{"compound": "MgZrZn2", "system": "(110) film, about 9 Å thick", "method": "HSE06", "average DOS within approximately ±0.2 eV of the Fermi level [states/eV per atom]": 0.482}
{"compound": "Fe3Pt2", "space_group": "I4/mmm", "system": "(101) surface, 7.9 Å film", "method": "r2SCAN", "average DOS within approximately ±0.2 eV of the Fermi level [states/eV per atom]": 0.706, "degree of spin polarisation around EF [%]": -57.47, "largest on-site spin moment [Bohr magnetons]": 3.358}
{"compound": "CaPS3", "system": "Ge substituting for P in a sheet, 1 in 6", "method": "r2SCAN", "remark": "doubtful: the cell's symmetry or starting geometry may have kept it from a lower structure", "CBM depth below vacuum [eV]": 6.38}
{"compound": "TlFeBr3", "space_group": "Pnma", "method": "TM", "average DOS within approximately ±0.4 eV of the Fermi level [states/eV per atom]": 0.388, "degree of spin polarisation around EF [%]": -97.06, "largest on-site spin moment [Bohr magnetons]": 3.475}
{"compound": "(100)-oriented ZrTi2In5 surface", "space_group": "I4/mmm", "system": "film thickness 8.5 Å", "method": "LDA", "average DOS within approximately ±0.2 eV of the Fermi level [states/eV per atom]": 0.927}
{"compound": "ordered Sc0.4Ga0.2Al0.4N", "space_group": "R3m", "method": "r2SCAN", "unit cell dimension a [Å]": 3.029, "cell parameter along the c axis [Å]": 36.77}
{"compound": "RhCoPd2As2", "space_group": "P-4m2", "method": "WC", "average DOS within approximately ±0.4 eV of the Fermi level [states/eV per atom]": 0.269}
{"compound": "(110)-oriented Au2Al surface", "space_group": "Cmc21", "system": "film thickness 9.6 Å", "method": "HSE06", "average DOS within approximately ±0.2 eV of the Fermi level [states/eV per atom]": 0.206}